When a-Al2O3 with surface OH (rearranged structure) after OH → Br exchange at 3.6 sites/nm² (1.11 nm² cell) is calculated with r²SCAN+rVV10 (remark: a rebuilt layer, which a real surface needn't reach; one patch of a glass that a learned potential made), the shift of the vacuum level from the unmodified surface, relative to the potential deep in the slab is 2.52 eV. We ran RPBE//r²SCAN+rVV10 on Si(110), H-capped at every top Si atom, with Cl in place of 9.6 H per nm² (1.25 nm² cell) (remark: r2SCAN+rVV10 missed its lab check on level shifts) and found that its shift of the vacuum level from the unmodified surface, relative to the potential deep in the slab is 1.13 eV. We ran r²SCAN+rVV10 on α-cristobalite SiO2(101) with 4.9 single silanols per nm², after replacing 0.6 OH per nm² by F (1.63 nm² cell) and found that its shift of the vacuum level from the unmodified surface, relative to the potential deep in the slab is 0.07 eV. We ran HSE06//r²SCAN+rVV10 on HF-adsorbed β-Si3N4(10-10) (6.8 molecules/nm², initially bare) (1.32 nm² cell) (remark: a rebuilt layer, which a real surface needn't reach) and found that its shift of the vacuum level from the unmodified surface, relative to the potential deep in the slab is -0.60 eV. When hydroxyl-terminated monoclinic-phase HfO2(001) carrying 7.6 bridging OH groups per nm², after 3.8 OH groups per nm² were each replaced by one Cl (1.05 nm² cell) is calculated with HSE06//r²SCAN+rVV10, the shift of the vacuum level from the unmodified surface, relative to the potential deep in the slab is 0.85 eV. When the AlN(0001) surface with 3/4 ML NH2 and 1/4 ML NH3 atop Al, after substitution of Cl for 3.0 NH2 per nm² (1.00 nm² cell) is calculated with HSE06//r²SCAN+rVV10 (remark: the polar slab has an unscreened field), the shift of the vacuum level from the unmodified surface, relative to the potential deep in the slab is 0.99 eV. When OH-covered anatase TiO2(001) with 4.7 nm⁻² on-top OH, after one-for-one Cl-for-OH exchange of 4.7 OH nm⁻² (1.28 nm² cell) is calculated with rev-vdW-DF2//r²SCAN+rVV10, the shift of the vacuum level from the unmodified surface, relative to the potential deep in the slab is 0.73 eV. When initially bare m-ZrO2(-111) at an oxygen replacement density of 1.5 nm⁻², with 2 F taking the place of each O (1.33 nm² cell) is calculated with rev-vdW-DF2//r²SCAN+rVV10, the shift of the vacuum level from the unmodified surface, relative to the potential deep in the slab is 0.14 eV. When initially clean bixbyite In2O3(111) with 6.8 O atoms per nm² each replaced by 2 Cl (1.78 nm² cell) is calculated with HSE06//r²SCAN+rVV10 (remark: a rebuilt layer, which a real surface needn't reach), the shift of the vacuum level from the unmodified surface, relative to the potential deep in the slab is 1.38 eV. We ran r²SCAN+rVV10 on initially bare Si0.5Ge0.5(100), with buckled dimers (p(2×2)), after adsorbing 3.3 HCl per nm² (1.23 nm² cell) (remark: one random arrangement of the alloy; this method missed its lab check on level shifts) and found that its shift of the vacuum level from the unmodified surface, relative to the potential deep in the slab is 0.33 eV. We ran r²SCAN+rVV10 on H adsorbed on clean Ge(100)-p(2×2) with tilted dimers, 6.3 atoms/nm² (1.28 nm² cell) (remark: this method missed its lab check on level shifts) and found that its shift of the vacuum level from the unmodified surface, relative to the potential deep in the slab is -0.21 eV. When the GaN(0001) surface with 3/4 ML OH and 1/4 ML H2O atop Ga, after substitution of Br for 1.0 OH per nm² (1.05 nm² cell) is calculated with HSE06//r²SCAN+rVV10 (remark: the polar slab has an unscreened field; the starting surface has a lower form), the shift of the vacuum level from the unmodified surface, relative to the potential deep in the slab is 0.11 eV. When initially bare wurtzite ZnO(10-10) with 8.9 O/nm² each replaced by 2 F (1.34 nm² cell) is calculated with HSE06//r²SCAN+rVV10, the shift of the vacuum level from the unmodified surface, relative to the potential deep in the slab is 1.92 eV. When HF-covered InP(110) (0.7 HF/nm², initially bare) (1.47 nm² cell) is calculated with r²SCAN+rVV10 (remark: this method missed its lab check on level shifts), the shift of the vacuum level from the unmodified surface, relative to the potential deep in the slab is 0.26 eV. When hydroxyl-covered β-Ga2O3(010) (5.8 bridging and 5.8 terminal OH/nm²) after OH-to-F ligand exchange at 5.8 sites/nm² (1.37 nm² cell) is calculated with r²SCAN+rVV10, the shift of the vacuum level from the unmodified surface, relative to the potential deep in the slab is 1.45 eV.